Computed values

| Formula | Case | Functional | Remark | Core-level In 3d binding-energy shift (relative to its element's mean in the defect-free film) [eV] |
|---|---|---|---|---|
| a-In-Zn-O (cation ratio In:Zn = 1:2) | In atom (with a share of the trapped electrons; neighbours O at 2.17, 2.20, 2.23, 2.24 and 2.24 Å; nearest metal Zn at 3.17 Å; 2.1 Å from the defect) at an O vacancy (charge 0; the missing O was bonded to 2 In and 2 Zn; nearest metals Zn at 1.7 Å, In at 2.1 Å, In at 2.1 Å, Zn at 2.7 Å and Zn at 3.3 Å) | HSE06 ΔSCF on r2SCAN geometries | not checked against measurements; a learned potential made the glass; it may ionize in a larger cell | -0.11 |
| a-In-Ga-O (cation ratio In:Ga = 1:1) | In atom (neighbours O at 2.07, 2.10, 2.14, 2.25 and 2.31 Å; nearest metal Ga at 3.28 Å; 3.21 Å from the defect) at an O vacancy (charge +2; the missing O was bonded to 3 In; nearest metals In at 2.7 Å, In at 2.7 Å, Ga at 2.8 Å, In at 2.9 Å and In at 3.2 Å) | HSE06 ΔSCF on r2SCAN geometries | not checked against measurements; a learned potential made the glass; without the cell's charged background, about 0.2 eV higher per unit of positive charge | 0.73 |
| amorphous indium gallium zinc oxide with an atomic ratio of In:Ga:Zn = 3:2:1 | In atom (with a share of the trapped electrons; neighbours O at 2.13, 2.20, 2.23, 2.23 and 2.42 Å; nearest metal Ga at 3.07 Å; 1.98 Å from the defect) at an O vacancy (charge 0; the missing O was bonded to 3 In and 1 Ga; nearest metals Ga at 1.6 Å, In at 2.0 Å, In at 2.6 Å, In at 2.6 Å and In at 3.6 Å) | HSE06 ΔSCF on r2SCAN geometries | not checked against measurements; a learned potential made the glass | -0.24 |
| a-In-Ga-O (cation ratio In:Ga = 2:1) | In atom (with a share of the trapped electrons; neighbours O at 2.09, 2.13 and 2.23 Å; nearest metal In at 2.83 Å; 3.17 Å from the defect) at interstitial H (charge -1; as a hydroxyl; nearest metals In at 2.8 Å, In at 2.9 Å, Ga at 2.9 Å, In at 3.0 Å and In at 3.1 Å) | LAK ΔSCF on r2SCAN geometries | not checked against measurements; a learned potential made the glass; metals trap two of the electrons, and in HSE06 such forms are almost never as stable as charge +1; includes a lasting rearrangement of the glass; without the cell's charged background, about 0.2 eV higher per unit of positive charge | -0.49 |